Calculated properties

According to r²SCAN, the (Si_Hf + F_i) complex in baddeleyite-type HfO2 (charge -1) (remark: such values missed their lab check) has an average initial-state O 1s core-level shift (CLS, binding-energy scale) from pristine bulk for 2 atoms in the shell 2.0 Å from the defect center, lower in value of the shell's 2 environments of 0.73 eV, an O 1s BE shift vs. defect-free bulk in the initial-state approximation (single atom 2.0 Å from the defect centre, higher-valued of 2 environments at this distance) of 0.78 eV, an initial-state O 1s BE shift vs. pristine bulk (one atom, 2.6 Å from defect center) of -0.99 eV, an initial-state O 1s core-level binding-energy shift relative to the perfect crystal (single atom 2.7 Å from the defect center, lower value of the 2 inequivalent sites at that distance) of -1.05 eV, an O 1s BE(defective) − BE(pristine), initial state only, 2-atom mean for the higher-valued of 2 kinds of site at 2.7 Å from the defect centre of -0.94 eV and an initial-state O 1s core-level binding-energy shift relative to the perfect crystal (single atom 3.7 Å from the defect center, lower value of the 2 inequivalent sites at that distance) of -0.38 eV.
According to r²SCAN, the (Ga_Al + H_i) complex in sapphire (Al2O3) (charge -1) (remark: such values missed their lab check) has an initial-state chemical shift of the O 1s binding energy with respect to the defect-free host, averaged over 3 atoms located 1.9 Å from the center of the defect of -0.57 eV, an initial-state chemical shift of the O 1s binding energy with respect to the defect-free host, averaged over 3 atoms located 2.6 Å from the center of the defect of -0.46 eV, an initial-state chemical shift of the O 1s binding energy with respect to the defect-free host, averaged over 3 atoms located 2.9 Å from the center of the defect of -0.58 eV and an initial-state O 1s BE shift vs. pristine bulk (one atom, 4.2 Å from defect center) of -0.46 eV.
According to r²SCAN, the (S_O + H_i) complex in alpha-quartz SiO2 in P3221, #154 (charge +1) (remark: such values missed their lab check) has an initial-state O 1s core-level binding-energy shift relative to the perfect crystal (single atom 3.4 Å from the defect center, lower value of the 2 inequivalent sites at that distance) of 0.72 eV, an O 1s BE shift vs. defect-free bulk in the initial-state approximation (single atom 3.4 Å from the defect centre, higher-valued of 2 environments at this distance) of 1.28 eV, an initial-state O 1s BE shift vs. pristine bulk (one atom, 3.5 Å from defect center) of 1.27 eV and an initial-state O 1s BE shift vs. pristine bulk (one atom, 3.6 Å from defect center) of 0.80 eV.